At the vdW-DF-cx level, a sheet of Sn2TeS2Se (Cm) (1 layer) shows a density of states within about 0.2 eV of the Fermi level of 0.204 states/eV per atom.
According to SevenNet-l3i5 (machine-learned potential), a neutral P interstitial in In6Ga2PAs7 (Pm) (32-atom cell, from the pure elements) has a formation energy of 2.10 eV.